Computed values

| Compound | Symmetry | Case | Functional | Remark | Result |
|---|---|---|---|---|---|
| TaMoIr10 | C2/m | - | OFR2 | doubtful: it includes the strain energy of another functional's geometry | energy of mixing from MoIr5 and TaIr5 in the Cmmm structure -0.572 meV/atom |
| Y$_2$Ge$_2$O$_7$ | C2/m, No. 12 | - | HSE06 | - | computed band gap 5.91 eV |
| Zr$_2$CoSi$_2$ | C2/m, No. 12 | -1% strain applied along the [100] axis | rev-vdW-DF2 | - | computed band gap 0.00 eV |
| CdSiPAs | I2$_1$2$_1$2$_1$, No. 24 | - | WC | - | computed smallest direct gap 1.081 eV |
| B$_6$AsP$_3$Sb$_2$ | P1, No. 1 | - | PET-OMat-S (machine-learned potential) | - | volume 14.1 Å³/atom |
| AgZn2AlO4 | I-42m | - | r²SCAN+rVV10 | - | formation energy -1.85 eV/atom |
| Pd$_2$RhIn$_3$ | P$\bar{3}$m1, No. 164 | - | HSE12s | without LO-TO splitting | highest zone-center phonon frequency 162 cm-1 |
| HgIn$_2$Se$_2$ | R$\bar{3}$m, No. 166 | - | PBEsol | doubtful: it relaxed to a cell whose proportions differ from the given one's by over 8% | elastic constant C13 9.83 GPa; elastic constant C33 17.46 GPa; elastic constant C44 5.64 GPa; Poisson's ratio (Hill average) 0.283; longitudinal speed of sound in a polycrystal 2.179 km/s; transverse speed of sound in a polycrystal 1.199 km/s |